First-principles data

At the r2SCAN level, the (11-20) surface of Sc4InGaN2 in P-6m2 (6.4 Å film) shows a density of states within about 0.2 eV of the Fermi level of 0.648 states/eV per atom. At the MS1 level, Na3Sr3La3O2F16 in P1 (far pair) shows a computed widest gap near the Fermi level of 3.921 eV and a computed gap between filled and empty levels of 1.919 eV.